Simulation summary

Calculations on Ni<sub>6</sub>CdHg<sub>2</sub>Pb<sub>3</sub> (space group P-6m2, hexagonal) with PBEsol (remark: doubtful: it includes the strain energy of another functional's geometry) yield an E<sub>mix</sub> (ref. Ni<sub>2</sub>CdPb and Ni<sub>2</sub>HgPb, both P-6m2) of -1.570 meV/atom.